Cd2Zn6S5Se3 (space group P3m1)
functional: LDA
remark: doubtful: it includes the strain energy of another functional's geometry
energy of formation: -0.74 eV/atom

In₄GaAlAs₆ (space group Cm), at 4 GPa
functional: MACE-MPA-0 (machine-learned potential)
volume: 25.9 Å³/atom

CdHgZnTe3 (space group P3m1), -0.8% uniaxial strain along [11-20]
functional: PET-OMAD-S (machine-learned potential)
volume: 32.2 Å³/atom

CuPt-ordered InAs₀.₅Sb₀.₅ (space group R3m)
functional: PBE+D3(BJ)
remark: doubtful: it includes the strain energy of another functional's geometry
energy of formation: -0.10 eV/atom